Calculated properties

compound, case, functional, remark, result
silicon–hydrogen bond cleavage by the HF₂⁻ ion in water for silicon modeled as a SiH(SiH₃)(OH)-H cluster, "3 further explicit waters, etchant at 1 mol/L, associative path", ωB97M-V/SMD//B3LYP-D4, this method missed its lab check, ΔG‡ at 25 °C (maximum rise in G from the reactants or any prior minimum) 54.3 kJ mol⁻¹; log10 of the reaction rate per bond in 1/s from the Eyring equation at 25 °C with 1 M etchant 3.3; dilute-limit log k at 25 °C (k = second-order Eyring rate constant per bond in M⁻¹ s⁻¹) 3.3
aqueous-phase Si–C bond cleavage by H2O in SiF₃-CH₂Si(OH)₃ (SiC or SiCO cluster model), "3 further explicit waters, in pure water, associative path", PBE0-D3(BJ)/SMD//B3LYP-D4, this method missed its lab check, ΔG‡ at 25 °C (maximum rise in G from the reactants or any prior minimum) 152.4 kJ mol⁻¹; log10 of the reaction rate per bond in 1/s from the Eyring equation for pure water at 25 °C -13.9
the aqueous cleavage of the Ti-O bond of TiF3-OSi(OH)3 (a cluster model of a silicate of Ti) by acid hydrolysis with H3O⁺, "3 further explicit waters, etchant at 1 mol/L, hydrolysis", r2SCAN-D4/SMD//B3LYP-D4, "this method missed its lab check; the metal has fewer neighbors than in many solids, so may react far more easily than its film; the metal may hold too few waters; ωB97M-V's barriers on metals are below measured ones; forms with a further bridge, which can be much lower, were left out", ΔG‡ at 25 °C (maximum rise in G from the reactants or any prior minimum) 49.9 kJ mol⁻¹; log10 of the reaction rate per bond in 1/s from the Eyring equation at 25 °C with 1 M etchant 4.0
reaction of H₂O₂ with NbO(OH)₂–ONbO(OH)₂ (model compound for Nb₂O₅) in water that cleaves the Nb–O linkage but not the reagent's O–O bond, "3 further explicit waters, etchant at 1 mol/L, an alternative to the lowest path found, a path on which the metal first binds the new group", ωB97M-V/C-PCM//B3LYP-D4, "this method missed its lab check; the metal has fewer neighbors than in many solids, so may react far more easily than its film; the metal may hold too few waters; ωB97M-V's barriers on metals are below measured ones; forms with a further bridge, which can be much lower, were left out", ΔG‡ at 25 °C (maximum rise in G from the reactants or any prior minimum) 63.0 kJ mol⁻¹
scission of the Ge–O linkage in Ge(GeH₃)(OH)₂–OGeH₃ (cluster representing the native oxide on Ge) by the OH⁻ anion in water, "3 further explicit waters, etchant at 1 mol/L, associative path", ωB97M-V/C-PCM//B3LYP-D4, this method missed its lab check, ΔG‡ at 25 °C (maximum rise in G from the reactants or any prior minimum) 18.0 kJ mol⁻¹; log10 of the reaction rate per bond in 1/s from the Eyring equation at 25 °C with 1 M etchant 9.6
HF/H₃O⁺ etching of the Ge-H bond of the GeH₂(SiH₃)-H cluster (model for SiGe) in water, "3 further explicit waters, etchant at 1 mol/L, its parts already together, direct path with no adduct", DLPNO-CCSD(T)/CBS//B3LYP-D4 plus ωB97M-V/SMD solvation, this method missed its lab check; ωB97M-V's barriers for Ge and SiGe are far above those from measured etch rates, ΔG‡ at 25 °C (maximum rise in G from the reactants or any prior minimum) 148.9 kJ mol⁻¹; decadic logarithm of the Eyring–Polanyi rate per bond in s⁻¹ at 25 °C with the pre-formed etchant complex at 1 mol dm⁻³ -13.3
aqueous wet-etch step in which water breaks the Si-Cl bond of the post-halogen-etch silicon model cluster Si(SiH₃)₃-Cl, "1 further explicit water, in pure water, direct path with no adduct", r2SCAN-D4/SMD//B3LYP-D4, "this method missed its lab check; rough, as its top isn't a saddle; a lower path may exist", ΔG‡ at 25 °C (maximum rise in G from the reactants or any prior minimum) 82.5 kJ mol⁻¹; log10 of the reaction rate per bond in 1/s from the Eyring equation for pure water at 25 °C -1.7
aqueous cleavage of the Si-O bond of Si(OSi(OH)3)F2-OSi(OH)3 (a cluster model of SiO2) by acid hydrolysis with H3O⁺, "3 further explicit waters, etchant at 1 mol/L, an alternative to the lowest path found, associative path", PBE0-D3(BJ)/SMD//B3LYP-D4, "this method missed its lab check; probably too high, as the hydronium must stay beside the bond", ΔG‡ at 25 °C (maximum rise in G from the reactants or any prior minimum) 74.0 kJ mol⁻¹
Si–O bond cleavage in SiF₃-OGa(OH)₂(H₂O) (gallium silicate cluster model) by HF with H₃O⁺ in aqueous solution, "3 further explicit waters, etchant at 1 mol/L, its parts already together, associative path", ωB97M-V/SMD//B3LYP-D4, "this method missed its lab check; the metal has fewer neighbors than in many solids, so may react far more easily than its film; the metal may hold too few waters; forms with a further bridge, which can be much lower, were left out", ΔG‡ at 25 °C (maximum rise in G from the reactants or any prior minimum) 39.5 kJ mol⁻¹; decadic logarithm of the Eyring–Polanyi rate per bond in s⁻¹ at 25 °C with the pre-formed etchant complex at 1 mol dm⁻³ 5.9
"Cd(OH)(H₂O)₂-TeH + H₂O₂ reaction in water (Cd–Te bond oxidation, cluster model of CdTe)", "3 further explicit waters, etchant at 1 mol/L, a second alternative to the lowest path found, multistep oxidation", ωB97M-V/C-PCM//B3LYP-D4, "this method missed its lab check; rough, as a constrained structure stands in for a saddle; probably too high, as this functional overestimates saddles with a long O-O bond; the metal has fewer neighbors than in many solids, so may react far more easily than its film; the metal may hold too few waters; ωB97M-V's barriers on metals are below measured ones", ΔG‡ at 25 °C (maximum rise in G from the reactants or any prior minimum) 104.9 kJ mol⁻¹
F⁻-containing aqueous H₂O₂ oxidation of the Si-C bond of Si(OH)₂F-CH₃ (cluster model of a low-k dielectric organosilicate), "3 further explicit waters, etchant at 1 mol/L, its parts already together, multistep oxidation", LC-ωPBE-D3(BJ)/SMD//B3LYP-D4, this method missed its lab check, ΔG‡ at 25 °C (maximum rise in G from the reactants or any prior minimum) 169.1 kJ mol⁻¹; decadic logarithm of the Eyring–Polanyi rate per bond in s⁻¹ at 25 °C with the pre-formed etchant complex at 1 mol dm⁻³ -16.8
aqueous cleavage of the Si-O bond of Si(OH)2F-OH by F⁻ with NH4⁺, "3 further explicit waters, etchant at 1 mol/L, its parts already together, associative path", ωB97M-V/C-PCM//B3LYP-D4, this method missed its lab check, ΔG‡ at 25 °C (maximum rise in G from the reactants or any prior minimum) 46.1 kJ mol⁻¹; decadic logarithm of the Eyring–Polanyi rate per bond in s⁻¹ at 25 °C with the pre-formed etchant complex at 1 mol dm⁻³ 4.7